First-principles data

DFT-r2SCAN predicts that a neutral Ga vacancy in MnPd2Ga [P4/mmm] (32-atom cell, from the pure elements) (remark: doubtful: it includes the strain energy of another functional's geometry) has a formation energy of 1.3 eV.

DFT-HSE06 predicts that a neutral Y vacancy (site 2 of 2) in YIn3 [C2/m] (36-atom cell, In-rich) (remark: doubtful: it includes the strain energy of another functional's geometry) has a formation energy of 0.3 eV.

DFT-PBEsol predicts that a neutral Pt-on-Rh antisite in Ca6RhPt [P-31c] (32-atom cell, from the pure elements) has a formation energy of -1.2 eV.

r²SCAN+rVV10 gives the Al_i^{0} defect in cubic Ag7Al [Fm-3m, cubic] (32-atom cell, Al-rich) a formation energy of 2.0 eV.